DFT results

At the r2SCAN+rVV10//rev-vdW-DF2 level, the reaction MoHCp(CO)3* → MoH(cyclo[CCHCHCHCH])(CO)3* + H* on Mo(110) precovered with 11.4 H per nm² (1.75 nm² cell) (remark: the same calculation in rev-vdW-DF2 missed its lab check on clean surfaces' barriers; the barrier may be far too high, as the path may not begin at the reactant's lowest pose) shows a TS energy vs. gas-phase reactant of -3.09 eV.

At the rev-vdW-DF2 level, the reaction Rh(MeCp)(chd)* → Rh(MeCp)* + chd* on Rh(100) (chd: 1,3-cyclohexadiene) (remark: this method missed its lab check; the path may rise further; only an estimate, as no saddle converged) shows a TS energy vs. gas-phase reactant of -1.19 eV.

According to rev-vdW-DF2, the reaction N2H4* → 2 NH2* on Ru(0001) precovered with 1.3 dmbd per nm² (1.59 nm² cell, dmbd: 2,3-dimethylbutadiene) (remark: this method missed its lab check on clean surfaces' barriers; any barrier to entering the layer is left out) has a TS energy vs. gas-phase reactant of -1.10 eV.

According to RPBE//rev-vdW-DF2, the reaction Ir(EtCp)(cod)* → Ir(cyclo[CH2CH2CHCHCH2CHCHCH])(EtCp)* + H* on Ir(100) (cod: 1,5-cyclooctadiene) has a TS energy vs. gas-phase reactant of 0.89 eV.